DFT results

crystal & case & functional & remark & IR intensity per cell summed over both in-plane directions [km/mol] \\
\hline
amorphous SiO$_{2}$ with a surface OH density of 4.1 nm⁻² & band of the bend of OH bonded to Si (mixed with the motion of the slab's own bonds; the higher in wavenumber of 2 such; one mode per cell) at the reacting site before the step O-H* + SiH2I2 → O-SiH2I* + HI, slab model with a cell area of 1.5 nm² & DFT (PBEsol) & not checked against measurements; one small patch, and a learned potential made the glass; less sure, as it couples to atoms that were held; rough, from few k-points & 280 \\